IrRhCo2 (R-3m), applied [0001]–[1-100] shear of +1.5% by vdW-DF2 => density of states within about 0.2 eV of the Fermi level 1.579 states/eV per atom, mean Fermi velocity 3.104 10⁵ m/s, spin polarisation near the Fermi level -32.78 %, largest spin moment on one atom 1.878 μB, energy relative to the unstrained cell 0.644 meV/atom, shear stress 1.009 GPa